Computed values

- Si vacancy with added 4 H near the interface of SiO2 on Si(001) (model 3), d_int = 3.4 Å (in Si, from interface #1): HSE06 (remark: one site in one model; includes a wider rearrangement of the stack; not checked against measurements) binding energy (positive if bound) relative to 4 separate atoms of interstitial H 8.3 Å into the Si (Fermi level at the CBM of Si) 7.63 eV